DFT results

[HISS] La on Si's site near the interface of SiO2 on Si(001) (model 3), 2.0 Å into the amorphous SiO2 from interface 2, at a site bonded to 4 O (remark: one site in one model; shallow levels aren't counted): stable defect charge state q from VBM to CBM of Si = -1 e
[TASK] interstitial B near the interface of HfO2/SiO2 on Si(001) (model 2), 0.0 Å into the amorphous SiO2 from interface 3, the second interface of SiO2 with HfO2, bonded to 2 O at charge +3, bonded to 2 Hf + 1 O at charge -1 (remark: one site in one model; shallow levels aren't counted; includes a wider rearrangement of the stack; the defect moves or rebonds away from this site; its depth differs with its charge): stable defect charge state q from VBM to CBM of Si = 1 e